Calculated properties

crystal  space group  theory  remark  energy of mixing from Ga3Al2N3As2 and Ga3Al2N3Sb2 in the Cm structure [meV/atom]
Ga₃Al₂N₃SbAs  Cm  PET-OMat-S (machine-learned potential)  doubtful: the cell and its end members may not have kept one structure  54.25